DFT results

When Li3H3I2ClBr3 (Cm) (+1% biaxial strain in the (001) plane) is calculated with r²SCAN, the volume is 26.3 Å³/atom.

We ran HSE on BiVO4 (C2) and found that its theoretical band gap is 4.27 eV.